Calculated properties

Crystal  Space group  Case  Method  Maximum p-type power factor at 900 K from AMSET [μW/(cm K²)]  p-type PF_max (AMSET, best axis, 900 K) [μW/(cm K²)]  Ratio of the maximum p-type power factor along the best axis to the worst-axis power factor at the same carrier concentration (AMSET, 900 K)  Dimensionless figure of merit at 900 K, optimized over hole concentration, for an assumed phonon thermal conductivity
MgZn3Sb4  P21  temperature: 900, bands: hse06, carriers: holes, doping: 19  AMSET without the carriers' screening of phonons (r2SCAN's bands fitted to HSE06's, with spin-orbit coupling)  34.2  38.3  1.3  1.41